Q: What does RPBE//r2SCAN+rVV10 give for the reaction Ca* + F* + HNMe2(g) → Ca(NMe2)* + HF(g) at a top Ca atom (originally bonded to 7 F) on CaF<sub>2</sub>(111) surface (1.52 nm² cell) (remark: not checked against measurements)?
A: The reaction energy for uptake of the ligand is 2.67 eV.

Task: estimate the PBEsol on HSE06 geometries result for a complex of a sulfur atom occupying an arsenic lattice site and a gallium-site vacancy in GaAs (charge 0, spin 1, about Cs symmetry, nucleus: As with 4 Ga at 2.45 to 2.48 Å, 4.09 Å from the atom with the most spin, mean of 2 alike) (remark: the ground state is unsure; the isotropic part lacks core polarization; in a test radical the isotropic part was over 25% off the all-electron value).
Answer: Fermi contact hyperfine constant of ⁷⁵As 7.31 MHz and b(⁷⁵As) (anisotropic hf term, A∥ = a + 2b) 8.10 MHz

Task: estimate the harmonic transition-state theory on RPBE//rev-vdW-DF2 result for Hf(NH<sub>3</sub>)F<sub>4</sub>(ads) → Hf(NH<sub>3</sub>)F<sub>3</sub>(ads) + F(ads) on HfN(100) with mixed Hf/N termination.
Answer: log10 of the forward rate constant in s⁻¹ at 200 °C -1.8, log10 of the forward rate constant in s⁻¹ at 300 °C 0.5, log10 of the forward rate constant in s⁻¹ at 400 °C 2.1 and log10(k<sub>rev</sub>/s⁻¹) at 300 °C, per site at unit coverages 4.6

Q: What does r2SCAN meta-GGA give for a Si vacancy near the interface of HfO<sub>2</sub>/SiO<sub>2</sub> on Si<sub>0.75</sub>Ge<sub>0.25</sub>(001) pseudomorphically strained to Si (3.1 Å into the Si0.75Ge0.25 from interface 4, the lower (001) face of Si0.75Ge0.25 against SiO2, at a site bonded to 2 Ge + 2 Si) (remark: one site in one model; one charge is only metastable; a nearby site is lower; a lower state of another sort isn't counted; not converged with the cell's size; the same calculation in HSE06 missed its lab check)?
A: The +1/0 trap level above the Si<sub>0.75</sub>Ge<sub>0.25</sub> valence band edge is -0.10 eV.

Task: estimate the r2SCAN on r2SCAN+rVV10 geometries result for a Cl atom (in Cl2HHfO; bonded to Hf; one of 2 alike) of the adsorbed product of the step O-HfCl3* + H2O → O-HfCl2(OH)* + HCl (earlier: HfCl4 binds at O-H and loses Cl as HCl) on monoclinic HfO<sub>2</sub>(001) hydroxylated to 7.6 bridged OH groups/nm² (coverage 0.95 per nm²) (remark: the product may have lower forms).
Answer: ground-state QTAIM charge of Cl -0.69 e, q<sub>Bader</sub>(Cl) with the core hole (hole charge included) 0.06 e, ΔN<sub>Bader</sub> of the adsorbate (core-hole state minus ground state, overestimates charge transfer) 0.19 and max–min spread in initial-state Cl 2p3/2 chemical shifts among like atoms 0.07 eV

Q: What does rev-vdW-DF2 give for the reaction Co(acac)2* → Co(CH3C(O)CHC(CH2)O)(acac)* + H* on Co/Si-terminated CoSi(100) precovered with 5.1 CH3 per nm² (1.56 nm² cell, acac: acetylacetonate) (remark: this method missed its lab check on clean surfaces' barriers; it binds differently on the clean surface)?
A: The ΔE<sub>a</sub>,app (covered − clean), with gas-phase reference states is 2.52 eV.

Task: estimate the LAK with a full core hole on r2SCAN geometries result for an O atom (neighbours Zn at 1.95 Å (which has 4 O), Zn at 1.98 Å (3 O), Ga at 2.00 Å (4 O), Zn at 2.10 Å (4 O); 2.28 Å from the defect) at an O vacancy (charge 0; the missing O was bonded to 2 Ga and 2 Zn; nearest metals Ga at 1.5 Å, Zn at 1.5 Å, Ga at 1.9 Å, Zn at 2.9 Å and Ga at 3.5 Å) in a-GaZnO (Ga:Zn = 1:2) (1 eV broadening, energy scale calibrated to ZnO's measured peak) (remark: such values missed their lab check; a learned potential made the glass).
Answer: leading-edge position of the O K-edge XAS at σ<sub>abs</sub> = 0.25 Mb 531.16 eV, centroid energy of the O K-edge absorption spectrum between 528 and 548 eV 538.57 eV, position of the 1st of 4 absorption peaks at the O K edge 533.5 eV, O K-edge XAS peak position (peak 2 of 4) 536.6 eV, O K-edge XAS peak energy E<sub>peak</sub> (3rd of 4) 539.5 eV and energy of the 4th of 4 peaks in the oxygen K-edge X-ray absorption spectrum 542.9 eV

Task: estimate the TASK result for an O vacancy with added S near the interface of amorphous HfO2 on amorphous In2O3 (1.0 Å into the amorphous HfO2 from interface 1) (remark: one site in one model; shallow levels aren't counted; includes a wider rearrangement of the stack; a more oxidized form may be more stable; a charge that is stable in HSE06 wasn't tried in r2SCAN; its depth differs with its charge).
Answer: equilibrium charge state for E<sub>F</sub> = E<sub>VBM</sub> of a-In<sub>2</sub>O<sub>3</sub> 6 e

Task: estimate the HSE06-D3(BJ)//r2SCAN+rVV10 result for the etch step F2(g) → F (on a further Si) + F (on the site's own Si), with the surface's Ge-Si and Si-Ge parted (the first reaction of F2 near the Si-Si back bond of (*Ge)(*Si)SiF2; once the site has reacted with 1 F2) on F-covered Si<sub>0.5</sub>Ge<sub>0.5</sub>(100) surface (2×1, 1 F on each dimer atom) (at a site with one Si that starts bonded to F at 1.59, F at 1.59, Si at 2.34 and Ge at 2.38 Å, 1.22 nm² cell) (remark: r2SCAN+rVV10 missed its lab check on barriers; another bond may react more easily; one random arrangement of the alloy; the saddle may be that of another motion).
Answer: activation barrier relative to the adsorbed reactants 0.05 eV, transition-state energy relative to the separated reactants 0.04 eV, back-reaction barrier 6.94 eV and overall E<sub>a</sub> (max. rise from any state to a later state) 0.05 eV

Task: estimate the HSE06-D3(BJ) on r2SCAN+rVV10 geometries result for single-layer GaSe-structured AlSe atop a polar single layer of α-In<sub>2</sub>Se<sub>3</sub>-structured Ga<sub>2</sub>Se<sub>3</sub> (1×1 on 1×1 cells, the polar layer strained to fit, the polar layer's dipole away from GaSe-type AlSe, which lies on its sixfold side) (remark: not checked against measurements).
Answer: voltage of the top-side vacuum with respect to the bottom-side vacuum -1.292 V

Q: What does r2SCAN on HSE06 geometries give for a complex of a germanium atom occupying a lanthanum lattice site and a nitrogen atom occupying an oxygen lattice site in hexagonal La<sub>2</sub>O<sub>3</sub> (P-3m1, #164) (charge +1, spin 1/2, on the O site with 4 La at a mean 2.39 Å, about C1 symmetry, nucleus: La with 6 O at 2.33 to 2.64 Å and 1 N at 3.26 Å, 3.26 Å from the atom with the most spin) (remark: this charge is never the stable one)?
A: The N↑ − N↓ in the atom's Voronoi cell is -0.001 electrons.

Task: estimate the optB86b-vdW result for single-layer GaSe-structured InTe atop a polar single layer of α-In<sub>2</sub>Se<sub>3</sub>-structured Ga<sub>2</sub>Se<sub>3</sub> (√3×√3 on 2×2 cells, rotated by 30°, the polar layer strained to fit, the polar layer's dipole away from GaSe-type InTe, which lies on its sixfold side) (remark: not checked against measurements).
Answer: valence band offset (GaSe-type InTe's edge minus the polar layer's) 0.346 eV and valence band edge of GaSe-type InTe relative to the vacuum below the polar layer -4.512 eV

Q: What does ωB97M-V/SMD//B3LYP-D4 give for the intermediate in the aqueous oxidation of the Si-H bond of SiH(NH2)2-H (a cluster model of hydrogen-rich nitride or polysilazane) by peracetic acid (3 further explicit waters, etchant at 1 mol/L, multistep oxidation; at this point: adduct)?
A: The WBI of the Si–H bond to the leaving group is 0.85, the intrinsic atomic orbital partial charge on the central silicon atom is 1.26 e, the q<sub>IAO</sub>(leaving H) is -0.21 e and the Si-O WBO (newly formed bond) is 0.50.

Task: estimate the transition-state theory on rev-vdW-DF2//r2SCAN+rVV10 result for the reaction N-H* + SnCl4 → N-SnCl3* + HCl (first ligand exchange) on (0001) surface of β-Si<sub>3</sub>N<sub>4</sub> covered with NH<sub>2</sub> (6.0 nm⁻²) and NH (6.0 nm⁻²) (1.50 nm² cell) (remark: r2SCAN+rVV10 missed its lab check on barriers).
Answer: lg(k/s⁻¹) for passage over the barrier from the adsorbed state at 400 °C 3.1

Q: What does harmonic transition-state theory on RPBE//rev-vdW-DF2 give for the reaction AlCpI2* → AlCpI* + I* on Al-terminated Ni2Al3(10-11)?
A: The log10(k<sub>rev</sub>/s⁻¹) at 300 °C, per site at unit coverages is 7.6 and the log10 of the reaction probability per gas-surface collision at 300 °C is 0.0.

Q: What does transition-state theory on r2SCAN+rVV10 give for an isolated Ni adatom on Au(111) under 1.5% biaxial tensile strain (remark: not checked against measurements)?
A: The single-path hopping rate in the most favorable direction at 25 °C is 8.5e+10 s⁻¹ and the single-path hopping rate in the most favorable direction at 100 °C is 1.8e+11 s⁻¹.

Task: estimate the HSE06 ΔSCF on r2SCAN+rVV10 geometries result for a Co atom (bonded to 7 C, and to Al of the surface) of intact adsorbed CoCp(CO)2 on clean AlN(10-10) slab (coverage 1.08 per nm²) (remark: its lab check passed, but had no case like this; its calibration, in a metal, may not carry over; less sure for a transition metal in a compound).
Answer: Co 2p3/2 core ionization energy (relative to the vacuum level of the surface with no adsorbate, calibrated using one experimental peak) 785.72 eV

Task: estimate the HSE06 ΔSCF on r2SCAN geometries result for a bromine atom occupying an oxygen lattice site in beta-Ga<sub>2</sub>O<sub>3</sub> (charge +1, on the O site with 3 Ga at 1.84 to 1.94 Å, atom: Ga with 3 O at 1.80 to 1.82 Å and 1 Br at 2.40 Å, 2.4 Å from the defect) (remark: such values missed their lab check, which had only other elements).
Answer: gallium 2p core-electron binding energy minus its value at the same site in the defect-free lattice 0.97 eV and Ga 2p BE shift referenced to the mean over Ga sites in the pristine host 1.02 eV

Q: What does ωB97X-D3(BJ) give for gaseous Co(Me-amd)Cl (Me-amd: N,N'-dimethylacetamidinate)?
A: The dipole moment is 6.40 D.

Task: estimate the ωB97M-V/SMD//B3LYP-D4 result for the first transition state in the aqueous cleavage of the B-O bond of B(OH)2-OSi(OH)3 (a cluster model of borosilicate glass) by acid hydrolysis with H3O⁺ (4 further explicit waters, etchant at 1 mol/L, associative path; at this point: B-O forms).
Answer: WBI of the B–O bond to the leaving group 0.90, intrinsic atomic orbital partial charge on the central boron atom 0.94 e, q<sub>IAO</sub>(leaving O) -0.87 e and Wiberg bond index of the forming B–O bond 0.26

Task: estimate the r2SCAN molecular dynamics result for the recoil ejection of MgF4 from the surface of F-modified MgO(100) (O → 2 F, 11.4 per nm²), initially bare (kick along the outward normal to the group MgF4 as a whole with ligands that it shared with its neighbours, which has 1 Mg-F and 7 F-Mg bonds to the surface and whose Mg lies 0.45 Å below the highest atom, 1.41 nm² cell at 0 K, one trajectory after a recoil of 23.88 eV) (remark: the fragment may still share charge with the slab where its flight was stopped).
Answer: z(70.64 fs) − z(0) for MgF<sub>4</sub> 3.55 Å and z(83.99 fs) − z(0) for MgF<sub>4</sub> 4.03 Å

Q: What does LAK with a full core hole on r2SCAN geometries give for an O atom (neighbours Ga at 1.91 Å (which has 5 O), In at 2.10 Å (5 O), In at 2.12 Å (6 O)) in a-InGaO (In:Ga = 1:1) (defect-free, quenched sample 8, 1 eV broadening, energy scale calibrated to ZnO's measured peak) (remark: such values missed their lab check; a learned potential made the glass)?
A: The leading-edge position of the O K-edge XAS at σ<sub>abs</sub> = 0.25 Mb is 531.65 eV, the centroid energy of the O K-edge absorption spectrum between 528 and 548 eV is 538.55 eV, the position of the 1st of 3 absorption peaks at the O K edge is 534.0 eV, the O K-edge XAS peak position (peak 2 of 3) is 538.3 eV and the O K-edge XAS peak energy E<sub>peak</sub> (3rd of 3) is 540.0 eV.

Q: What does r2SCAN ΔSCF on r2SCAN+rVV10 geometries give for an N atom (in C6H18N3Sn; bonded to 2 C and Sn) of reacted Sn(NMe2)4 (split into C6H18N3Sn (on Al) and C2H6N (on Al)) on pristine Al(111) (coverage 0.91 per nm²) (remark: not checked against measurements; other products may be lower)?
A: The N 1s core-level shift excluding final-state screening (vs. N coordinated to 2 C and one Sn in Sn(NMe2)4 gas, adsorbate-free substrate work function added) is 0.31 eV.

Q: What does ωB97M-V/SMD//B3LYP-D4 with no outer waters give for the aqueous conversion of [MoO2(C3H2O4)(C3H3O4)(H2O)]⁻ (distorted octahedral, singlet, ligand bound by 3 carboxyl O, protonated at carboxyl O) to [MoO2(C3H3O4)2(OH)]⁻ (octahedral, singlet, ligand bound by 3 carboxyl O, protonated at carboxyl O ×2) (balanced by liquid water; ligand, in any protonation state: malonate) (remark: not checked against measurements)?
A: The ΔG⦵ at 25 °C is -1.3 kJ/mol.

Q: What does LDA on r2SCAN+rVV10 geometries give for a shorted capacitor of polar (Pca21) Hf0.5Zr0.5O2 (001) between Ti-ended TiN(111) electrodes (8 cation planes thick, ordered alloy, rock-salt TiN strained to fit the film, abrupt single-domain model, polarization counted from cubic fluorite, with Hf in place of all the outermost cations at its top interface, polarized toward the top interface) (remark: not checked against measurements)?
A: The out-of-plane internal field E<sub>int</sub> in the film (positive if parallel to the polarization) is 0.7 MV/cm.

Q: What does PW6B95-D3(BJ)//ωB97X-D3(BJ) give for the gas-phase reaction Rh(Me-amd)(CO)<sub>2</sub> + Br → Rh(CH<sub>3</sub>NC(CH<sub>2</sub>)NCH<sub>3</sub>)(CO)<sub>2</sub> + HBr (Me-amd: N,N'-dimethylacetamidinate) (remark: the same calculation in ωB97M-V missed its lab check on activation energies; the saddle lies below the separated products)?
A: The ΔH‡ (298 K, doublet path, vs. separated reactants) is 27.7 kJ/mol.

Q: What does harmonic transition-state theory on rev-vdW-DF2 give for the reaction Al(C2H5)(EtCp)* → Al(EtCp)* + C2H5* on Al/Ru-terminated RuAl(110) (remark: this method missed its lab check on barriers)?
A: The log10(k<sub>rev</sub>/s⁻¹) at 300 °C, per site at unit coverages is 7.7.

Task: estimate the LAK ΔSCF on r2SCAN geometries result for a Ga atom (neighbours O at 1.90, 1.98, 2.00 and 2.04 Å; H at 1.57 Å; nearest metal Ga at 2.89 Å; 1.57 Å from the defect) at interstitial H (charge -1; as H on metal; nearest metals Ga at 1.6 Å, Ga at 2.5 Å, Ga at 2.9 Å, Ga at 3.0 Å and Ga at 3.2 Å) in a-GaZnO (Ga:Zn = 2:1) (remark: not checked against measurements; a learned potential made the glass; usually not the lowest form at this charge; without the cell's charged background, about 0.2 eV higher per unit of positive charge).
Answer: gallium 2p core-level binding energy minus its mean value in the film without defects -0.19 eV

Q: What does ωB97X-D3(BJ) give for the product complex of the gas-phase protolysis Rh(MeCp)(chd) + CH3OH → Rh(CH3O)(chd) + MeCpH (singlet; MeCpH: 1-methylcyclopentadiene, chd: 1,3-cyclohexadiene)?
A: The ΔS(298 K, 1 bar) relative to separated reactants is -162.1 J/(mol K) and the sum of Hirshfeld atomic charges Σq over the fragment from reactant 1 is 0.29 e.

Q: What does DFT-LDA give for a (001) superlattice composed of the perovskites SrTiO<sub>3</sub> and CaTiO<sub>3</sub> (1 and 3 cation planes in turn, stress-free, space group Pmc21, pseudocubic axes a ≤ b) (remark: not checked against measurements; omits the quantum motion that keeps real SrTiO3 non-polar)?
A: The avg. Ti polar shift ∥ a is 0.008 Å, the mean polar off-centring of titanium along the b axis is 0.008 Å and the average Ti polar off-centering along c is 0.000 Å.

Q: What does harmonic transition-state theory on rev-vdW-DF2 give for the reaction Rh(cod)(Cp)* → Rh(Cp)* + cod* on Rh(211) precovered with 11.2 H per nm² (1.78 nm² cell, cod: 1,5-cyclooctadiene) (remark: this method missed its lab check on clean surfaces' barriers; an adsorbate's ring lies on the surface, and has nearly left its metal; DFT didn't follow the whole path; may be too fast, as any rise to the separated fragments isn't counted)?
A: The log10 of the forward rate constant in s⁻¹ at 200 °C is -4.5, the log10 of the forward rate constant in s⁻¹ at 300 °C is -1.4 and the log10 of the forward rate constant in s⁻¹ at 400 °C is 0.8.

Task: estimate the r2SCAN meta-GGA result for an O atom (bonded to 1 In, 1 Ga and 1 Zn; 2.98 Å from the defect) at an O vacancy holding two H (charge +2; as one H on metal and a hydroxyl; the missing O was bonded to 3 In and 1 Zn; nearest metals Zn at 1.9 Å, In at 2.1 Å, In at 2.2 Å, Ga at 3.7 Å and In at 3.8 Å) in a-In–Ga–Zn–O with cation ratio In:Ga:Zn = 2:1:2 (remark: such values missed their lab check; a learned potential made the glass).
Answer: ¹⁷O quadrupolar coupling constant C_Q 4.36 MHz and quadrupole asymmetry parameter η 0.83